Calculated properties

* TlHgRhI6 (P312, trigonal): GGA-PBEsol bulk modulus B 18 GPa
* PbGe4C (P3m1, trigonal): HSE bulk modulus B 49 GPa
* LuInSe2 (R-3m): PET-OMat-S (machine-learned potential) bulk modulus B 39 GPa
* Ra3CaO4 (Cmmm, orthorhombic): HISS+SOC bulk modulus B 77 GPa
* SrAg2S2 (I4/mmm): r²SCAN bulk modulus B 65 GPa
* Nb2V3Fe (R-3m, rhombohedral): HSE bulk modulus B 227 GPa
* Hf3ScPd2Au6 (I4mm): GGA-PBEsol bulk modulus B 171 GPa
* AgNiGaAl (P4mm): HSE bulk modulus B 114 GPa
* Hf2Ta3VC4 (C2, monoclinic): PET-MAD-S 1.6 (machine-learned potential) bulk modulus B 207 GPa
* YCuAl5 (P4/mmm, tetragonal): GGA-PBEsol bulk modulus B 85 GPa
* CaCo2BP (I4mm, tetragonal): GGA-PBEsol bulk modulus B 98 GPa
* Ru2HfGe2 (I4/mmm, tetragonal): GGA-PBEsol bulk modulus B 189 GPa